hydroxyl-covered monoclinic HfO2(-111) with OH densities of 2.3 nm⁻² (terminal) and 2.3 nm⁻² (bridging), Cl atom (in Cl5W; bonded to W; Cl-W 2.32 Å; one of 2 alike) of reacted WCl6 (split into Cl5W (on Hf and O) and Cl (on Hf)), adsorbed at a surface density of 0.76 × 10¹⁴ per cm² by PBEsol ΔSCF on r2SCAN+rVV10 geometries (remark: not checked against measurements; other products may be lower; less sure, as electrons probably drifted into a level that the hole pulls down) => Cl 2p3/2 core-electron binding energy shift (ΔCEBE) relative to Cl bound to W in an isolated WCl6 molecule -1.90 eV
clean (111) surface of silver, Cl atom (in ClMoO2; bonded to Mo) of the adsorbed product of the step MoO2Cl2 → MoO2Cl* + Cl*, adsorbed at a surface density of 0.87 × 10¹⁴ per cm² by r2SCAN ΔSCF on r2SCAN+rVV10 geometries (remark: not checked against measurements; the product may have lower forms) => Cl 2p3/2 binding energy shift relative to Cl bonded to Mo in gas-phase MoO2Cl2 (work function of the adsorbate-free surface added) -3.57 eV, Cl 2p3/2 BE shift, initial-state part (adsorbate-free surface WF added, reference: Cl bonded to Mo in gas-phase MoO2Cl2) -1.02 eV, Cl 2p3/2 BE shift due to final-state effects, referenced to Cl bound to Mo in MoO2Cl2 vapor (WF of the adsorbate-free surface added to the BE) -2.55 eV